Relaxed structures from a DFT study of cleavage through a sheet of Cu on Ru sites in the (0001) plane of Ru (P63/mmc); 5.26 Cu per nm² or 1 per 3 primitive cells of the plane, neutral cell, cut between atomic planes 2.13 Å apart

They can include metastable forms, forms that only their symmetry keeps from distorting, and reference structures, such as a clean host or a free molecule. Many lattices were held, and may come from another functional. Learned potentials proposed many of the starting structures, and made any amorphous part.

A slab (1 Cu and 23 Ru atoms), relaxed in r2SCAN with the first 6 atoms held:
24
Lattice="4.0563 -2.3419 0 4.0563 2.3419 0 0 0 27.4" pbc="T T F"
Ru 2.705 -1.561 12.641
Ru 1.353 0.781 12.641
Ru 4.057 0.781 12.641
Ru 1.353 -0.781 14.771
Ru 4.057 -0.781 14.771
Ru 2.705 1.561 14.771
Ru 1.354 -0.781 6.31
Ru 4.057 -0.781 6.31
Ru 2.705 1.562 6.31
Ru 2.705 -1.561 8.363
Ru 1.353 0.781 8.355
Ru 4.057 0.781 8.355
Ru 1.35 -0.779 10.493
Ru 4.061 -0.779 10.493
Ru 2.705 1.557 10.493
Ru 2.705 -1.561 16.931
Ru 1.353 0.781 16.894
Ru 4.057 0.781 16.894
Ru 1.363 -0.787 19.017
Ru 4.047 -0.787 19.017
Ru 6.762 -0.769 19.017
Ru 1.353 0.781 21.079
Ru 4.057 0.781 21.079
Cu 2.705 -1.561 21.187

A periodic cell of the crystal with a sheet of the guest (CuRu23), relaxed in r2SCAN:
{"group": "P-62m", "cell": {"a": 4.684, "c": 17.055}, "sites": [["Cu", "1a", 0, 0, 0], ["Ru", "1b", 0, 0, 0.5], ["Ru", "2c", "1/3", "2/3", 0], ["Ru", "2d", "1/3", "2/3", 0.5], ["Ru", "2e", 0, 0, 0.2493], ["Ru", "4h", "1/3", "2/3", 0.25], ["Ru", "6i", 0, 0.3322, 0.1263], ["Ru", "6i", 0, 0.3335, 0.3744]]}
